Calculated properties

With r²SCAN+rVV10, we obtain for the reaction Ga(NMe2)2* + F* → Ga vacancy + GaF(NMe2)2(g) at a top Ga atom (originally bonded to 3 F and 2 O) on fluorine-passivated β-Ga₂O₃(010) with 11.6 fluorine atoms per nm² (1.37 nm^2 surface supercell) (remark: not checked against measurements; a state may be metastable; the surface is metastable, as it has a lower form) a desorption energy of the etch product of 5.74 eV.

Calculations on the reaction Zn(tfac)2* + 2 H* (on O) → Zn vacancy holding 2 H + Zn(tfac)2(g) (tfac = trifluoroacetylacetonate) at a top Zn atom (originally bonded to 3 O) on unmodified (10-10) surface of B4-type (wurtzite) ZnO (1.34 nm^2 surface supercell) with r²SCAN+rVV10 (remark: not checked against measurements; a state may be metastable; crowded by its periodic images) yield a desorption energy of the etch product of 3.27 eV.

With rev-vdW-DF2//r²SCAN+rVV10, we obtain for the reaction Hf(Me2amd)* + 3 F* → Hf vacancy + HfF3(Me2amd)(g) (Me2amd = N,N'-dimethylacetamidinate) at a top Hf atom (originally bonded to already come out onto the surface, 6.3 Å from its site, and has 6 F) on F-terminated m-HfO₂(-111) (18.3 F nm⁻²) (1.31 nm² cell of a rebuilt version of the surface) (remark: not checked against measurements; the surface has many rebuilt forms, and lower ones may exist; the surface is metastable, as it has a lower form) a desorption energy of the etch product of 2.31 eV.

Calculations on the reaction Al(hfac)* + 2 F* → Al vacancy + AlF2(hfac)(g) at a top Al atom (originally bonded to 2 O and 2 F) on amorphous-phase Al₂O₃, θ(F) = 7.2 nm⁻² (1.11 nm^2 surface supercell) with ωB97M-V//r²SCAN+rVV10 (remark: not checked against measurements; one patch of a glass that a learned potential made; the surface is metastable, as it has a lower form) yield a desorption energy of the etch product of 2.89 eV.

With r²SCAN+rVV10, we obtain for the reaction Hf(py)2* + 4 F* → Hf vacancy + HfF4(py)2(g) (py = pyridine) at a top Hf atom (originally bonded to already come out onto the surface, 6.3 Å from its site, and has 6 F) on F-terminated m-HfO₂(-111) (18.3 F nm⁻²) (1.31 nm² cell of a rebuilt version of the surface) (remark: not checked against measurements; crowded by its periodic images; the surface has many rebuilt forms, and lower ones may exist; the surface is metastable, as it has a lower form) a desorption energy of the etch product of 4.25 eV.

Calculations on the reaction Sc(NH3)2* + 3 F* → Sc vacancy + ScF3(NH3)2(g) at a top Sc atom (originally bonded to 5 F) on ScF₃(100) at its fivefold site (1.62 nm^2 surface supercell) with HSE06-D3(BJ)//r²SCAN+rVV10 (remark: not checked against measurements; a state may be metastable; the vacancy's form may be peculiar to r2SCAN+rVV10) yield a desorption energy of the etch product of 5.58 eV.

Calculations on the reaction Mg(C2H5)* + Cl* → Mg vacancy + MgCl(C2H5)(g) at a top Mg atom (originally bonded to 5 Cl) on MgCl2(10-14) (1.56 nm² cell) with rev-vdW-DF2//r²SCAN+rVV10 (remark: not checked against measurements) yield a desorption energy of the etch product of 2.52 eV.

Calculations on the reaction GaCl2* + F* → Ga vacancy + GaFCl2(g) at a top Ga atom (originally bonded to 5 F) on a-GaF₃ (1.39 nm^2 surface supercell) with rev-vdW-DF2//r²SCAN+rVV10 (remark: not checked against measurements; a state may be metastable; one site of one small amorphous model) yield a desorption energy of the etch product of 2.19 eV.

With ωB97M-V//r²SCAN+rVV10, we obtain for the reaction Hf(py)2* + 4 F* → Hf vacancy + HfF4(py)2(g) (py = pyridine) at a top Hf atom (originally bonded to 6 F) on a-HfF₄ (1.39 nm^2 surface supercell) (remark: not checked against measurements; a state may be metastable; one site of one small amorphous model) a desorption energy of the etch product of 3.66 eV.

Calculations on the reaction Al(hfac)3* → Al(hfac)3(g) at the added Al atom (originally bonded to 5 F) on α-AlF₃(01-12) decorated with a single added AlF₃ unit (1.92 nm^2 surface supercell) with HSE06-D3(BJ)//r²SCAN+rVV10 (remark: not checked against measurements; a state may be metastable) yield a desorption energy of the etch product of 2.64 eV.

Calculations on the reaction HfH2* + 2 F* → Hf vacancy + HfH2F2(g) at a top Hf atom (originally bonded to 6 F) on (100) HfF₄ (1.52 nm^2 surface supercell) with RPBE//r²SCAN+rVV10 (remark: not checked against measurements) yield a desorption energy of the etch product of 1.16 eV.

With rev-vdW-DF2//r²SCAN+rVV10, we obtain for the reaction ZrCl* + 3 F* → Zr vacancy + ZrF3Cl(g) at a top Zr atom (originally bonded to 6 F) on β-ZrF₄ (100) facet (1.54 nm^2 surface supercell) (remark: not checked against measurements) a desorption energy of the etch product of 2.52 eV.

Calculations on the reaction Sn(NMe2)2* + 2 F* → Sn vacancy + SnF2(NMe2)2(g) at a top Sn atom (originally bonded to 6 F) on (001) SnF₄ (1.65 nm^2 surface supercell) with RPBE//r²SCAN+rVV10 (remark: not checked against measurements; a state may be metastable) yield a desorption energy of the etch product of 0.90 eV.

With rev-vdW-DF2//r²SCAN+rVV10, we obtain for the reaction Co(Me2amd)2* → Co(Me2amd)2(g) (Me2amd = N,N'-dimethylacetamidinate) at the added Co atom (originally bonded to 4 Cl) on CoCl₂(10-14) carrying one additional CoCl₂ formula unit (1.49 nm^2 surface supercell) (remark: not checked against measurements; another spin state is close in energy; its electronic state is in doubt) a desorption energy of the etch product of 2.55 eV.

Calculations on the reaction InCl* + 2 F* → In vacancy + InF2Cl(g) at a top In atom (originally bonded to 6 F) on (01-12) InF₃ (1.17 nm^2 surface supercell) with RPBE//r²SCAN+rVV10 (remark: not checked against measurements) yield a desorption energy of the etch product of 2.96 eV.

With r²SCAN+rVV10, we obtain for the reaction CaCl* + F* → Ca vacancy + CaFCl(g) at a top Ca atom (originally bonded to 7 F) on (111) CaF₂ (1.52 nm^2 surface supercell) (remark: not checked against measurements) a desorption energy of the etch product of 6.48 eV.

Calculations on the reaction YCl2* + F* → Y vacancy + YFCl2(g) at a top Y atom (originally bonded to 8 F) on YF3(010) (1.66 nm² cell) with ωB97M-V//r²SCAN+rVV10 (remark: not checked against measurements) yield a desorption energy of the etch product of 6.54 eV.

With RPBE//r²SCAN+rVV10, we obtain for the reaction In(dmae)3* + 3 H* (on O) → In vacancy holding 3 H + In(dmae)3(g) (dmae = 2-dimethylaminoethoxide) at a top In atom (originally bonded to 5 O) on clean In₂O₃(111), bixbyite (D5_3) structure (1.78 nm^2 surface supercell) (remark: not checked against measurements; a state may be metastable; crowded by its periodic images; the last uptake includes an O atom's return to its site) a desorption energy of the etch product of -0.17 eV.

With r²SCAN+rVV10, we obtain for the reaction Mg(CO)2* + 2 F* → Mg vacancy + MgF2(CO)2(g) at a top Mg atom (originally bonded to 5 F) on (110) MgF₂ (1.58 nm^2 surface supercell) (remark: not checked against measurements; a state may be metastable) a desorption energy of the etch product of 4.24 eV.

With rev-vdW-DF2//r²SCAN+rVV10, we obtain for the reaction Sn(acac)* + 3 F* → Sn vacancy + SnF3(acac)(g) at a top Sn atom (originally bonded to 5 O and 1 F) on fluorinated rutile SnO2(110), with 9.3 F per nm² (1.29 nm² cell) (remark: not checked against measurements; sensitive to the slab's thickness) a desorption energy of the etch product of 4.16 eV.